Within DFT-LDA, neutral antisite Pt on the Ag sublattice (Pt$_{\mathrm{Ag}}$) in ZrPt$_6$Ag (P4/mmm) (32-atom cell) is found to have a density of states within about 0.4 eV of the Fermi energy of 0.824 states/eV per atom. Ti substituting for Nb in Nb2MoCo (Fm-3m) (1 in 16) was studied in r²SCAN, where its density of states within about 0.4 eV of the Fermi energy equals 0.631 states/eV per atom, its spin polarization near the Fermi level equals 31.99 %, its net spin magnetic moment per cell equals 9.053 μB and its maximum local spin moment equals 1.483 μB. Cd incorporated on the Pd sublattice (Cd$_{\mathrm{Pd}}$) (site 1 of 2) in NbWPd$_2$Si$_2$ (P2$_1$/m) (1 in 8) was studied in HSE, where its density of states within about 0.4 eV of the Fermi energy equals 0.331 states/eV per atom. Within HSE, a neutral Hf vacancy (12-fold site) in Hf6GaBi2 (P-62m) (27-atom cell) is found to have a density of states within about 0.4 eV of the Fermi energy of 0.448 states/eV per atom. A neutral Ga-on-Sc antisite in Y2ScGaN (P4/mmm) (30-atom cell) was studied in GGA-PBEsol, where its density of states within about 0.4 eV of the Fermi energy equals 0.472 states/eV per atom. Within DFT-LDA, a neutral Sb vacancy defect (v$_{\mathrm{Sb}}$) (7-fold site) in CaCu$_6$Sb$_4$ (P3) (33-atom cell) is found to have a density of states within about 0.4 eV of the Fermi energy of 0.329 states/eV per atom. TaFeCo4 (F-43m) was studied in HSE, where its density of states within about 0.4 eV of the Fermi energy equals 0.379 states/eV per atom, its spin polarization near the Fermi level equals -8.94 % and its maximum local spin moment equals 3.263 μB. A neutral C interstitial defect (C$_{\mathrm{i}}$) in Cu$_6$BiO$_8$ (Fm$\bar{3}$m) (30-atom cell) was studied in GGA-PBEsol, where its density of states within about 0.4 eV of the Fermi energy equals 0.480 states/eV per atom.